a-HfO2 with F coverage of 6.7 nm⁻², surface Hf atom (bonded to 3 O, 3 F and H, and to C and Zn of the adsorbate; 2.6 Å below the adsorbate-free surface's top heavy atom) beside intact adsorbed ZnEt2, coverage 0.84 per nm² by r²SCAN ΔSCF on r²SCAN+rVV10 geometries (remark: its lab check passed, but had no case like this; one small patch, and a learned potential made the glass; the surface is metastable, as it has a lower form; its calibration, in a metal, may not carry over; a bond of the surface opens; less sure for a transition metal in a compound) → Hf 4f7/2 core ionization energy (relative to the vacuum level of the surface with no adsorbate, calibrated using one experimental peak) 22.45 eV